Calculations on orthorhombic CaVO3 with GGA-PBEsol yield an incompressibility of 201 GPa.
With r2SCAN+U, we obtain for iron(II) orthosilicate olivine an incompressibility of 138 GPa. As measured, Fe2SiO4 (Pnma) has a bulk modulus of 137.9 GPa (olivine, single crystal, 298 K, adiabatic, Hill average of single-crystal constants, resonance).
Calculations on tetragonal YCu4Zn2 (I4/mmm, no. 139) with r2SCAN+rVV10 yield an incompressibility of 119 GPa.
Calculations on monoclinic LaPd2In2 (P21/m, no. 11) with r²SCAN yield an incompressibility of 90 GPa.